Calculated properties

orthorhombic Ag5Cu (Amm2, #38) by PET-OMAD-S (machine-learned potential) -> formation energy 0.06 eV per atom
AlN (F-43m) by LDA -> isotropic aggregate V_P 10.57 km s⁻¹, polycrystalline transverse sound velocity 6.187 km s⁻¹, Debye characteristic temperature from elastic data 942.9 K; vs lab value: AlN (P63mc): longitudinal speed of sound 10.4 km/s, Debye temperature 1150 K (298 K); AlN (wurtzite, P63mc): transverse speed of sound 6333 m/s
rhombohedral MgCu2Zn4 (R-3m, #166), (0001) surface plane, 18.5 Å film by HSE06 -> workfunction 3.76 eV
tetragonal Ag4Sn (I4/m, #87) by SCAN+rVV10 -> calculated band gap 0.00 eV